1. EuGa2O4 (C2221): r2SCAN+rVV10 (remark: the magnetic order is undecided) net magnetization 0.99 Bohr magnetons per atom
2. Tl2Ag2SnTe4 (P2/c): r2SCAN+rVV10 density 7.29 g/cm³, signed distance to the hull of all other phases (positive above) 31 meV per atom, cohesive energy E$_c$ 2.93 eV atom⁻¹
3. Cu$_3$LiSi (#129): r2SCAN calculated bandgap energy 0.00 eV
4. Sc$_2$BiSe$_3$Br$_3$ (#11): r2SCAN+D4 net magnetization 0.00 Bohr magnetons per atom